When a surface Ta atom (bonded to 5 N, and to F of the adsorbate; 0.5 Å below the adsorbate-free surface's top heavy atom; one of 4 alike) beside reacted SF4 (split into S (on Ta) and 4 × F (on Ta)) on bare cubic TaN(100), distorted (coverage 0.65 per nm²) is calculated with PBEsol ΔSCF on r2SCAN+rVV10 geometries (remark: its lab check passed, but had no case like this; the thin slab distorts; the surface is metastable, as it has a lower form; the slab is probably too thin, so it may be 0.4 eV off; other products may be lower), the ΔEB(Ta 4f7/2) relative to the substrate line is 0.30 eV.